an isolated pair of neutral Y and In atoms, lowest electronic state found, classical scattering by the repulsive part of the potential, by centre-of-mass energy | scalar-relativistic Hartree-Fock (remark: not checked against measurements) | momentum-transfer cross section at 100 eV: 5.36 Å² | momentum-transfer cross section at 300 eV: 3.27 Å² | momentum-transfer cross section at 1000 eV: 1.83 Å² | momentum-transfer cross section at 3000 eV: 0.970 Å²